formula & symmetry & theory & abs(m_spin) on Ti (SOC) [μB] & abs(m_spin) on Ta (SOC) [μB] & abs(m_spin) on Fe (SOC) [μB] & net spin magnetisation including spin-orbit coupling [μB per formula unit] \\
\hline
TiTaFe2 & P4/mmm & r²SCAN & 0.67 & 0.37 & 1.42 & 1.07 \\